| Compound | Space group | Case | lab value | Theory | Result |
|---|---|---|---|---|---|
| monoclinic InAl₃N₂As₂ | Cm | P = 3 GPa | - | r2SCAN | lattice constant a 12.62 Å; lattice constant b 3.706 Å; lattice constant c 6.221 Å; density 4.695 g/cm³; mean distance to the nearest neighbour 2.052 Å |
| tetragonal MgY₂Ni₄Si₃ | P4̄m2 | biaxial ε∥ = +0.5%, (110) plane | - | r2SCAN | lattice constant a 3.990 Å; lattice constant c 9.698 Å; density 5.606 g/cm³; mean distance to the nearest neighbour 2.462 Å; shortest distance from Mg to its first shell of neighbours 2.430 Å; longest distance from Mg to its first shell of neighbours 2.430 Å |
| tetragonal Hf₂Ir₂Co₂InGa | P4̄m2 | biaxial ε∥ = +1%, (001) plane | - | r2SCAN | lattice constant a 4.619 Å; lattice constant c 5.883 Å; density 13.81 g/cm³; mean distance to the nearest neighbour 2.707 Å; shortest distance from Ir to its first shell of neighbours 2.724 Å; longest distance from Ir to its first shell of neighbours 3.269 Å |
| hexagonal zinc telluride | P6₃mc | biaxial ε∥ = +1%, (0001) plane | unstrained ZnTe (F-43m): density 5.636 g/cm³ (300 K) | r2SCAN | lattice constant a 4.358 Å; lattice constant c 14.09 Å; density 5.533 g/cm³; mean distance to the nearest neighbour 2.651 Å; shortest distance from Te to its first shell of neighbours 2.644 Å; longest distance from Te to its first shell of neighbours 2.663 Å |